Computed values

formula & case & method & ²⁷Al quadrupolar coupling constant [MHz] & atomic spin population (Voronoi partitioning) [electrons] \\
\hline
aluminum nitride & As at the N position (AsN), charge +3, spin 1/2, about C1 symmetry, nucleus: Al with 3 N at 1.82 to 1.85 Å and 1 As at 2.51 Å, 2.51 Å from the atom with the most spin & PBEsol on HSE06 geometries & 20.0 & 0.050 \\
α-alumina & vacancy–Ge defect pair (VAl–GeAl), charge -1, spin 1/2, about C1 symmetry, nucleus: Al with 6 O at 1.84 to 1.99 Å, 1.99 Å from the atom with the most spin & r2SCAN on HSE06 geometries & 4.02 & -0.006 \\